When GaScLa2O6 in P2_1/c, #14 is calculated with r2SCAN, the nearest neighbours (Ga–O) is 1.99 Å, the nearest neighbours (Sc–O) is 2.08 Å and the nearest neighbours (La–O) is 2.40 Å.
We ran r2SCAN on Pd4RhFe5 in P4/mmm, #123 and found that its nearest neighbours (Fe–Rh) is 2.59 Å and its nearest neighbours (Fe–Pd) is 2.67 Å.
When Rh5InS8 in F-43m, #216 is calculated with r2SCAN, the nearest neighbours (Rh–S) is 2.38 Å and the nearest neighbours (In–S) is 2.46 Å.
We ran r2SCAN on NbTi3Sb in P-1, #2 and found that its nearest neighbours (Ti–Nb) is 2.65 Å, its nearest neighbours (Ti–Ti) is 2.77 Å and its nearest neighbours (Ti–Sb) is 2.86 Å.
We ran r2SCAN+rVV10 on YCa2Se3 in Immm, #71 and found that its nearest neighbours (Y–Se) is 2.89 Å and its nearest neighbours (Ca–Se) is 2.91 Å.
When Mo2VS4 in C2/c, #15 is calculated with r2SCAN, the nearest neighbours (Mo–S) is 2.35 Å and the nearest neighbours (V–S) is 2.44 Å.
When Hf4Cu2AsP in Pm is calculated with r2SCAN, the nearest neighbours (Cu–P) is 2.33 Å, the nearest neighbours (Cu–As) is 2.40 Å, the nearest neighbours (Hf–P) is 2.67 Å and the nearest neighbours (Hf–Cu) is 2.68 Å.
When Nd2CuO4 in Cmce is calculated with r2SCAN, the nearest neighbours (Cu–O) is 1.90 Å and the nearest neighbours (Nd–O) is 2.30 Å.
When MgZn2-type Os2Yb is calculated with r2SCAN, the nearest neighbours (Os–Os) is 2.54 Å and the nearest neighbours (Yb–Os) is 3.08 Å.
We ran r2SCAN on Au5Mg2Ge in Cmmm, #65 and found that its nearest neighbours (Au–Ge) is 2.82 Å, its nearest neighbours (Mg–Au) is 2.87 Å and its nearest neighbours (Au–Au) is 2.88 Å.
When VCoPd in C2/m is calculated with r2SCAN, the nearest neighbours (V–Co) is 2.40 Å and the nearest neighbours (V–Pd) is 2.62 Å.
We ran r2SCAN on PtRhNi in I4mm, #107 and found that its nearest neighbours (Ni–Rh) is 2.56 Å and its nearest neighbours (Ni–Pt) is 2.64 Å.
When Zn2CuRh in I4/mmm, #139 is calculated with r2SCAN, the nearest neighbours (Cu–Zn) is 2.58 Å and the nearest neighbours (Rh–Zn) is 2.58 Å.
When Remeika phase Sn13Rh4Pr3 is calculated with r2SCAN, the nearest neighbours (Rh–Sn) is 2.68 Å, the nearest neighbours (Sn–Sn) is 3.00 Å and the nearest neighbours (Pr–Sn) is 3.43 Å.
When NbCo in Pnma is calculated with r2SCAN, the nearest neighbours (Nb–Co) is 2.55 Å.
We ran r2SCAN on Ni2NdAs2 in I4/mmm, #139 and found that its nearest neighbours (Ni–As) is 2.35 Å and its nearest neighbours (Nd–As) is 3.18 Å.
When CrTlP2O7 in P2_1/c, #14 is calculated with r2SCAN+U, the nearest neighbours (P–O) is 1.49 Å, the nearest neighbours (Cr–O) is 1.94 Å and the nearest neighbours (Tl–O) is 2.81 Å.
We ran r2SCAN on Ce3Pd6Sb5 in Pmmn and found that its nearest neighbours (Pd–Sb) is 2.62 Å, its nearest neighbours (Pd–Pd) is 2.77 Å, its nearest neighbours (Ce–Pd) is 3.31 Å and its nearest neighbours (Ce–Sb) is 3.31 Å.
We ran r2SCAN+U on MnCa3O4 in Cmmm, #65 and found that its nearest neighbours (Mn–O) is 2.32 Å and its nearest neighbours (Ca–O) is 2.35 Å.
When SiO2 in P1 is calculated with r2SCAN, the nearest neighbours (Si–O) is 1.61 Å.
We ran r2SCAN on Nd4Ge3S12 in R3c and found that its nearest neighbours (Ge–S) is 2.20 Å and its nearest neighbours (Nd–S) is 2.87 Å.
When SnAg2BaGe in I4mm, #107 is calculated with r2SCAN, the nearest neighbours (Ag–Ge) is 2.71 Å, the nearest neighbours (Sn–Ge) is 2.72 Å and the nearest neighbours (Ba–Ag) is 3.57 Å.
When WCo2Ru in P4/mmm is calculated with r2SCAN, the nearest neighbours (Co–Ru) is 2.60 Å and the nearest neighbours (W–Co) is 2.60 Å.
When MnV3Ti2 in R-3m, #166 is calculated with r2SCAN, the nearest neighbours (V–Mn) is 2.39 Å and the nearest neighbours (Ti–V) is 2.77 Å.